DD-PBE0 on HSE06 geometries predicts that the v<sub>Zn</sub>–S<sub>O</sub> complex in zincite (ZnO) (charge -1, spin 1/2, about Cs symmetry, nucleus: Zn with 4 O at 1.90 to 2.03 Å, 4.14 Å from the atom with the most spin, mean of 2 alike) (remark: this charge is never the stable one; the isotropic part lacks core polarization) has an isotropic hyperfine coupling constant of ⁶⁷Zn of -3.87 MHz and a ⁶⁷Zn anisotropic hyperfine constant b (A∥ = a + 2b) of -0.34 MHz.